## CsRbMnBr₄ (P2₁/m, #11)
r2SCAN+U+rVV10 results
occupation n_5p per Cs atom: 6.0
mean energy of the filled cesium 5p states measured from the valence band edge: -7.11 eV
occupation n_4p per Rb atom: 6.0
mean energy of the filled rubidium 4p states measured from the valence band edge: -9.74 eV
occupation n_3d per Mn atom: 5.2
mean energy of the filled manganese 3d states measured from the valence band edge: -2.99 eV